Calculations on a 2D sheet of hexagonal PbAt2 [P63mc, #186] (thickness 1 layer) with SCAN (remark: doubtful: it includes the strain energy of another functional's geometry) yield a formation energy of -0.76 eV/atom.
With DFT (r2SCAN), we obtain for Al2TeSe4 [I4/m] an elastic constant C33 of 86.74 GPa, an elastic constant C44 of 20.03 GPa, a Poisson's ratio (Hill average) of 0.127, a longitudinal speed of sound in a polycrystal of 3.382 km/s, a transverse speed of sound in a polycrystal of 2.211 km/s and an elastic Debye temperature of 240.8 K.
Calculations on Sb substituting for Te (site 1 of 2) in Cd4HgS3Te2 [Cm] (1 in 6) with hybrid DFT (HSE06) (remark: doubtful) yield a net spin moment of the cell of 0.000 μB and a largest spin moment on one atom of 0.000 μB.
With N12, we obtain for the neutral Pd_Cu defect (site 2 of 2) in tetragonal Y5PdCu4 [P4/mmm, #123] (cell size N_atoms = 40) a density of states within about 0.4 eV of the Fermi level of 0.730 states/eV per atom.
With hybrid DFT (HSE06), we obtain for the (100) surface of MgAg2GeO4 [I-4] (7.5 Å film) a calculated band gap of 2.09 eV.
With r²SCAN-L, we obtain for tetragonal SrPd2Si2 [I4/mmm, #139] (remark: doubtful: it includes the strain energy of another functional's geometry) a formation energy of -0.68 eV/atom.
With r²SCAN+D3(BJ), we obtain for a neutral O vacancy (site 1 of 9) in MgC5P2H16O9Cl2 [P-1] (70-atom cell) a mean outward shift of the defect site's first shell of neighbours of -0.671 Å and a largest shift of a host atom of 0.807 Å.
Calculations on orthorhombic PtPd2Al [Fmmm, #69] with hybrid DFT (HSE06) yield a density of states within about 0.4 eV of the Fermi level of 0.396 states/eV per atom.